Computed values

## amorphous Nd0.9In0.1O1.5 on Ge
dielectric-dependent PBE0 results
remark: a learned potential made the glass; this method failed its lab check; 4f levels left out
calculated E_g of the dielectric: 4.552 eV

## P_Si at the abrupt SiO2/Si(001) interface, 1.69×10¹⁴ per cm²
r2SCAN results
remark: energies inside the oxide are probably several eV too high; an idealized interface; this method failed its lab check
energy on the substitutional site in the interior of Si relative to the main interface site: 0.22 eV
energy at the substitutional site in the sixth Si atomic layer relative to the main interface site: 0.24 eV
energy change on moving the impurity from the main interface site to a substitutional site in the third atomic layer of Si: 0.34 eV
energy for Si-site substitution in the second atomic layer of Si with respect to the main interfacial site: 0.00 eV
energy on the substitutional site in the first atomic layer of Si relative to the main interface site: 2.23 eV
energy at the O site in bulk SiO2 relative to the main interface site: 1.48 eV

## P-4m2 InGaP2 (100) [zincblende (110)] with a F-43m aluminum arsenide (110) overlayer, fit 2
r²SCAN+rVV10 results
ideal work of adhesion: 1.96 J/m2
distance between the closest film and substrate atoms: 2.36 Å
interfacial dipole: -0.22 eV

## Si-site Se at the interface of TiSi2(311) (C54 structure) with silicon (111), 1.3×10¹⁴ per cm²
HSE06 results
remark: an idealized interface; the same calculation in r2SCAN failed its lab check
electron Schottky barrier height: 0.40 eV
Φ_Bp: 0.75 eV

## ruthenium aluminide/Ga2AsP (001) interface
r²SCAN with HSE06 band edges results
remark: this method failed a lab check: a barrier's change between two contacts on one III–V crystal; this method failed a lab check: a barrier's change between two nitrides or other such compounds on Si or Ge
barrier height Φ_Bn: 1.24 eV
barrier height Φ_Bp: 0.57 eV

## cerium (001) on tantalum monoboride (111) (CrB structure)
r²SCAN+rVV10 results
separation work: 3.28 J/m2
adhesion work (no more than twice the surface energy of the metal): 2.92 J/m2
contact angle (CA): 0 degrees
separation between the metal and substrate slabs: 2.26 Å

## R-3m yttrium oxyfluoride (0001) grown on Fm-3m barium sulfide (100)
r²SCAN+rVV10 with HSE06 band edges results
valence band step from the substrate to the film: -2.35 eV
conduction band step from the substrate to the film: 1.25 eV

## junction between Ga0.75Al0.25Sb and Ga0.9375In0.0625Sb grown on GaSb(001)
HSE06+SOC results
conduction band step from the first layer to the second layer: -0.246 eV
valence band step from the second layer to the first layer: -0.134 eV
calculated band gap of the first layer: 0.880 eV
calculated band gap of the second layer: 0.499 eV

## Pnma yttrium scandate (110) grown on R-3 MgPdF6 (01-12)
r²SCAN+rVV10 with HSE06 band edges results
valence band step from the substrate to the film: 2.46 eV
conduction band step from the substrate to the film: 4.53 eV

## tungsten diphosphide/silicon (111) interface
r²SCAN with HSE06 band edges results
remark: this method failed its lab check
barrier height Φ_Bn: 0.48 eV
barrier height Φ_Bp: 0.64 eV

## I-42d copper aluminum ditelluride (110) grown on I-42d copper gallium telluride (110), fit 3
r²SCAN+rVV10 with dielectric-dependent hybrid r²SCAN band edges results
remark: this method missed its lab check
valence band step from the substrate to the film: -0.36 eV
conduction band step from the substrate to the film: 0.74 eV

## KTa0.5Sb0.5O3/K0.5Ag0.5SbO3 on KTaO3(001)
a dielectric-dependent hybrid+SOC results
valence band step from the second layer to the first layer: -0.927 eV
calculated band gap of the first layer: 4.957 eV
calculated band gap of the second layer: 1.026 eV

## R-3m KPrTe2 (10-11) with a F-43m cadmium selenide (110) overlayer
r²SCAN+rVV10 results
ideal work of separation (W_sep): 0.35 J/m2
shortest nearest-neighbor distance across the interface: 2.83 Å
interfacial dipole: 1.01 eV

## crystalline W3TiN4 deposited on hafnium silicate, interfacial oxygen 4.5 nm⁻²
r²SCAN with HSE06 band edges results
remark: a learned potential made the glass; doubtful
barrier height Φ_Bp: 3.715 eV

## Cm AlGa3N4 (010) [wurtzite (11-20)] with a P63/mmc titanium (10-11) overlayer
r²SCAN+rVV10 results
shortest nearest-neighbor distance across the interface: 1.95 Å
interfacial dipole: 0.11 eV

## R-3m Bi2Te2S (0001) with a P-6m2 molybdenum phosphide (0001) overlayer
r²SCAN+rVV10 results
remark: this method failed a lab check: work of separation
ideal work of separation (W_sep): 2.24 J/m2

## F-43m zinc selenide (110) grown on P-4m2 AlInAs2 (100) [zincblende (110)], fit 3
r²SCAN+rVV10 with dielectric-dependent hybrid r²SCAN band edges results
remark: this method missed its lab check
valence band step from the substrate to the film: -0.95 eV
conduction band step from the substrate to the film: 0.21 eV

## interface between La0.9Nb0.1O1.6 and gallium nitride
r²SCAN with hybrid band edges results
remark: a learned potential made the glass
valence band offset (barrier for holes): 0.263 eV

## Zr2Ga/zinc oxide (10-10) interface
r2SCAN results
γ_int: -3.11 J/m2

## C49-TiSi2/germanium (110) interface
r²SCAN with HSE06 band edges results
barrier height Φ_Bn: 0.56 eV
barrier height Φ_Bp: 0.10 eV

## Pm-3m TbMg(100) on R-3m MoB2(10-14)
r²SCAN+rVV10 results
ideal work of separation (W_sep): 3.16 J/m2
shortest nearest-neighbor distance across the interface: 2.39 Å
CPD: -1.93 eV

## Rh2Sb/germanium (111) interface
r²SCAN with HSE06 band edges results
remark: this method failed its lab check
barrier height Φ_Bn: 0.71 eV
barrier height Φ_Bp: -0.06 eV

## gold (001) on boron nitride (0001) (layered boron nitride structure)
r²SCAN+rVV10 results
separation between the metal and substrate slabs: 3.19 Å

## I-42d silver gallium sulfide (103) grown on I-42d silver aluminum selenide (103)
r²SCAN+rVV10 with HSE06 band edges results
remark: not checked against measurements
valence band step from the substrate to the film: -0.12 eV
conduction band step from the substrate to the film: -0.17 eV